Simulation summary

mBEEF gives the (001) surface of TiCoAl (Cmcm) (10.0 Å film) (remark: doubtful: it includes the strain energy of another functional's geometry) an E_surf of 2.15 J/m2.
HSE06 gives a (110)-oriented surface of Nb8Ir (I4/mmm) (13.7 Å thick) (remark: doubtful: it includes the strain energy of another functional's geometry) an E_surf of 2.63 J/m2.
PET-OMat-S (machine-learned potential) gives a (001)-oriented surface of lacunar spinel V4GeSe8 (10.0 Å thick) an E_surf of 0.19 J/m2.
HSE06 gives a (100)-oriented surface of WZnAl2 (I-4m2) (3.7 Å thick) (remark: doubtful: it includes the strain energy of another functional's geometry) an E_surf of 2.27 J/m2.
r²SCAN gives the (010) surface of BaMgSi (Pnma) (11.9 Å film) an E_surf of 0.80 J/m2.
PBEsol predicts that a (110)-oriented surface of Y4Ag3Zn (P4/mmm) (12.6 Å thick) has an E_surf of 1.15 J/m2.
r2SCAN+SOC gives a (11-20)-oriented surface of RbErO2 (R-3m) (3.4 Å thick) (remark: doubtful: it includes the strain energy of another functional's geometry) an E_surf of 0.51 J/m2.
HISS gives a (101)-oriented surface of Nb2MoGa2 (P4/mbm) (10.9 Å thick) (remark: doubtful: it includes the strain energy of another functional's geometry) an E_surf of 2.71 J/m2.
PBEsol gives the (10-10) surface of Mn5Rh (P-62m) (11.3 Å film) (remark: doubtful: the cells may be in different spin or electronic states, so their differences needn't come from the stated change) an E_surf of 3.57 J/m2.
PBEsol gives a (010)-oriented surface of ZrTiPt2Si2 (Pmc21) (22.3 Å thick) an E_surf of 2.51 J/m2.
LDA gives the (0001) surface of Pt2NiCu9 (P-3m1) (12.5 Å film) (remark: doubtful: it includes the strain energy of another functional's geometry) an E_surf of 2.10 J/m2.
r²SCAN predicts that a (11-20)-oriented surface of CoCu5Al (R3m) (3.8 Å thick) has an E_surf of 1.75 J/m2.
PBEsol predicts that a (10-10)-oriented surface of Sr6RhSb2 (P-62m) (7.5 Å thick) has an E_surf of 0.51 J/m2.
SCAN predicts that a (001)-oriented surface of RbO4I (I41/a) (12.9 Å thick) (remark: doubtful: it includes the strain energy of another functional's geometry) has an E_surf of 0.19 J/m2.
PET-OMat-S (machine-learned potential) gives a (0001)-oriented surface of Ta2WCo9 (P-3m1) (6.2 Å thick) an E_surf of 2.43 J/m2.
SevenNet-l3i5 (machine-learned potential) gives a (101)-oriented surface of HfAgGe2 (P4/nmm) (10.7 Å thick) an E_surf of 1.22 J/m2.
LDA gives the (11-20) surface of FeCo4Ni2 (R3m) (6.1 Å film) (remark: doubtful: it includes the strain energy of another functional's geometry) an E_surf of 3.47 J/m2.
vdW-DF-cx predicts that a (101)-oriented surface of CaY2As2 (P4/mbm) (10.5 Å thick) (remark: doubtful: it includes the strain energy of another functional's geometry) has an E_surf of 1.51 J/m2.
rMS-RPBEl predicts that the (010) surface of TaWMo2 (Immm) (6.7 Å film) (remark: doubtful: it includes the strain energy of another functional's geometry) has an E_surf of 3.18 J/m2.
PBEsol gives a (001)-oriented surface of Rh6Zn5B (Immm) (6.1 Å thick) an E_surf of 1.84 J/m2.
HSE12 gives the (100) surface of Cd4HgSeTe4 (Imm2) (9.1 Å film) (remark: doubtful: it includes the strain energy of another functional's geometry) an E_surf of 0.21 J/m2.
HSE06 gives a (101)-oriented surface of Rb2TeBr4I2 (I4/m) (6.4 Å thick) an E_surf of 0.04 J/m2.
r²SCAN predicts that the (010) surface of Pb2HgO2Cl2 (C2/m) (9.7 Å film) has an E_surf of 0.38 J/m2.
PET-OMat-S (machine-learned potential) predicts that a (001)-oriented surface of SrCoGe2O6 (C2/c) (10.5 Å thick) has an E_surf of 0.81 J/m2.